formula, space group, system, functional, remark, binding-energy shift of the Ti 2p photoemission peak from its position in the defect-free material [eV]
rutile TiO2, "P42/mnm, #136", "substitutional Ga on the Ti site, charge -1, atom: Ti with 6 O at 1.90 to 2.05 Å, 3.5 Å from the defect", HSE06 ΔSCF on r2SCAN geometries, "such values missed their lab check, which had only other elements", -0.08